First-principles data

Task: estimate the PBEsol result for a foreign Si atom on the (110) crystal face of Mo (molybdenum) (Im$\bar{3}$m) (unreconstructed vicinal (5 4 $\bar{1}$) surface, steps along [1$\bar{1}$1], terrace width 11.5 Å, one Si per 8.1 Å of step length, Si adatom at a terrace site) (remark: converged only to about 0.04 eV).
Answer: change in work function (Φ − Φ$_{clean}$) 0.05 eV

Q: What does PBEsol give for adsorbed Cl* on the (111) facet of Cu (copper) (Fm$\bar{3}$m) (step adsorption of Cl on unreconstructed Cu(557), A steps ({100} microfacets), 12.4 Å wide terraces, 1 Cl per 7.6 Å of step, binding to 2 edge-row Cu and 1 terrace Cu) (remark: converged only to about 0.04 eV)?
A: The change in work function (Φ − Φ$_{clean}$) is 0.21 eV.